elemental silicon (Si), substitutional gallium impurity neighboring a substitutional indium impurity (GaSi–InSi), charge -1, spin 1/2, about C3v symmetry, nucleus: Ga with 3 Si at 2.36 to 2.37 Å and 1 In at 2.68 Å, part of the defect and with the most spin
functional: r2SCAN on HSE06 geometries
remark: the isotropic part lacks core polarization; in a test radical the isotropic part was over 25% off the all-electron value
Fermi contact term for ⁶⁹Ga: 5.70 MHz
b(⁶⁹Ga) (axial hf term, A∥ = a + 2b): 82.3 MHz

Al3≡N• dangling bond near the Al2O3/Al0.25Ga0.75N(0001) interface, 1.3 Å into the Al0.25Ga0.75N from its (000-1) nitrogen-face interface with Al2O3 (interface 2)
functional: HSE06
remark: one site in one model; this method failed its lab check on Si and SiC
E(+1/0) − E_V, with E_V of Al0.25Ga0.75N: 0.66 eV
E(0/-1) − E_V, with E_V of Al0.25Ga0.75N: 1.50 eV

hydroxyl-covered (0001) face of alpha-Al2O3 with 15.3 bridged OH groups/nm², band of the symmetric C-H stretch of CH3 bonded to O (3 modes per cell) at the reacting site after the step O-H* + Hf(OMe)4 → O-Hf(OMe)3* + MeOH, slab model with a cell area of 1.4 nm²
functional: r2SCAN+rVV10
remark: such values missed their lab check in r2SCAN+rVV10; the product may have lower forms
harmonic wave number of the lowest-energy mode in the band: 2911 1/cm
ω_harm (highest mode of the band): 2948 1/cm
harmonic wavenumber ν̃ probed by a surface-normal electric field: 2942 1/cm
harmonic vibrational wavenumber for polarisation in the surface plane: 2928 1/cm

a shorted capacitor of tetragonal (P4mm) PbTiO3 (001) between Pt(001) electrodes, 17 cation planes thick, ending in PbO, at -3% biaxial strain, fcc Pt strained to fit the film, abrupt single-domain model
functional: TASK on r2SCAN+rVV10 geometries
remark: the same calculation in r2SCAN+rVV10 missed its lab check; includes any change in the interface's bonding
n-type Schottky barrier for P away from the electrode relative to P toward it: 1.00 eV

bare TiN(100), N atom (bonded to 2 C and Si) of intact adsorbed SiH(NMe2)3, coverage 0.86 per nm²
functional: PBEsol ΔSCF on r2SCAN+rVV10 geometries
remark: not checked against measurements; the hole is probably overscreened in this small cell
ΔE_B(N 1s) relative to gas-phase 3DMAS (N bound to 2 C and Si), with Φ of the adsorbate-free surface added to the adsorbate's E_B: -1.56 eV

reaction WFCl(g) + e⁻ → WF(g) + Cl⁻(g)
functional: r2SCAN-D4//ωB97X-D3(BJ)
remark: not checked against measurements; includes a large, rough spin-orbit shift; a ground state's spin is unsure
thermochemical onset at 0 K: 0.91 eV

0.5 ML O(3-fold hollow)/Mo(110)-(2×1), C atom (bonded to 3 H and C) of intact adsorbed EtOH, surface concentration Γ = 0.89 nm⁻²
functional: r2SCAN ΔSCF on r2SCAN+rVV10 geometries
remark: not checked against measurements; the hole is probably overscreened in this small cell
core-level C 1s binding-energy shift (relative to C bonded to 3 H and C in gaseous EtOH, after adding the adsorbate-free surface's work function): 0.16 eV
final-state (screening) part of the C 1s shift (relative to C bonded to 3 H and C in gaseous EtOH, after adding the adsorbate-free surface's work function): -1.51 eV

adsorbed CF2 on 4H-SiC(0001):H with every surface Si site bearing one H, adsorbed as the whole molecule, 1.02 per square nanometre
functional: RPBE-D3//r2SCAN+rVV10
remark: not checked against measurements; at best metastable, as a reacted form is lower in r2SCAN+rVV10
binding energy to the surface (negative if bound): -0.09 eV

single-layer GeS with the SnS-type structure, biaxial strain ε = -1%, relaxation started from a polar configuration
functional: HSE06 on r2SCAN+rVV10 geometries
remark: not checked against measurements
valence-band maximum (VBM) at Γ vs. vacuum above the slab: -5.517 eV
conduction band edge at a fraction 0.78 of the path from Γ to Y with respect to the vacuum level above the slab: -3.182 eV

isolated Co⁰–As⁰ atom pair, lowest potential curve found, separated-atom asymptote set to zero
functional: scalar-relativistic Hartree-Fock
remark: not checked against measurements
E_int at R = 0.6 Å: 786.3 eV
E_int at R = 0.7 Å: 465.2 eV
E_int at R = 0.8 Å: 279.4 eV
E_int at R = 0.9 Å: 170.1 eV
E_int at R = 1 Å: 104.4 eV
E_int at R = 1.1 Å: 65.88 eV

aqueous-phase [Cu(C3H2O4)(H2O)3], square pyramidal, doublet, ligand bound by 2 carboxyl O; ligand, in any protonation state: malonate
functional: B3LYP-D4/C-PCM with no outer waters
Cu–O coordination distance for the bound carboxyl group: 1.937 Å
distance from Cu to the nearest coordinated water oxygen: 2.037 Å
maximum Cu–O(water) bond length: 2.301 Å

amorphous SiO2 surface at a coverage of 4.1 OH per nm², C atom (in CH3; bonded to 3 H, and to O of the surface) of reacted CH2 (turned into CH3 (with H from the slab, on O)), surface concentration Γ = 0.69 nm⁻²
functional: HSE06 ΔSCF on r2SCAN+rVV10 geometries
remark: its lab check passed, but had no case like this; one small patch, and a learned potential made the glass; the surface is metastable, as it has a lower form; other products may be lower
C 1s core ionization energy (relative to the vacuum level of the surface with no adsorbate, calibrated using one experimental peak): 292.49 eV